Crystal & Symmetry & System & Theory & Remark & Net spin moment of the cell [μB] & Largest spin moment on one atom [μB] \\
\hline
Cu2O & Pn-3m & Ge substituting for Cu, 6.25% Ge & DFT (PBEsol) & doubtful & 0.310 & 0.025 \\
BiO$_6$ScZn$_2$ & #146 & Cu incorporated on the Zn sublattice (site 2 of 2), 1 out of 8 & r2SCAN meta-GGA & - & 1 & 0.670 \\
CrNaSe$_2$ & #160 & As incorporated on the Se sublattice (site 2 of 2), 1 out of 14 & r2SCAN meta-GGA & - & 20 & 3.071 \\
cadmium silicon phosphide & #122 & Mn incorporated on the Cd sublattice, 1 out of 10 & PBEsol+U & - & 5.001 & 4.467 \\